Calculated properties

Task: estimate the HISS result for the (11-20) face of Pt₃Ag (space group R-3m) (5.5 Å film).
Answer: computed bandgap 0.00 eV

Q: What does LDA give for the (100) face of WZnAl₂ (space group I-4m2) (7.4 Å film)?
A: The computed bandgap is 0.00 eV.

Task: estimate the HSE06 result for the (100) face of Hf₂PdCu₂ (space group P4/mbm) (6.8 Å film).
Answer: computed bandgap 0.00 eV

Q: What does AM05 give for Sr4SeTe3 (space group Cmmm)?
A: The computed bandgap is 2.00 eV.